Computed values

Formula	Space group	Method	Remark	Formation energy [eV/atom]	experiment
AlZnCo	F-43m, no. 216	MACE-MPA-0 (machine-learned potential)	-	-0.03	-
TiO	P-62m	WC	-	-2.79	TiO (phase not stated): formation enthalpy -124.15 kcal/mol (298 K)
SnGeSb4Te8	P2/m	revPBE	-	-0.04	-
MgB2H8	P-3m1, no. 164	r2SCAN+rVV10	doubtful: it includes the strain energy of another functional's geometry	-0.14	-